Simulation summary

At the PET-OMat-S (machine-learned potential) level, Y2Au2Bi (P4/mbm) shows a K_0 of 73 GPa. At the r²SCAN level, TaNbCrRu(110) (P4mm) (4.4 Å thick layer) shows a work function Φ of 4.46 eV. According to r²SCAN, Bi_Se in ordered MgSe0.25Te0.75 (R3m) (1 out of 4) has a lattice parameter a of 4.528 Å, a lattice constant c of 43.81 Å, an average nearest-neighbor distance at the 4-coordinate dopant site of 2.873 Å and a ΔV/V (per-atom volumes) of 2.153 %. According to TPSS, As_S in MgAg2TiS4 (I-4) (1 out of 16) has a total magnetization of the cell of 1 Bohr magnetons and a max. atomic spin moment m_s of 0.231 Bohr magnetons.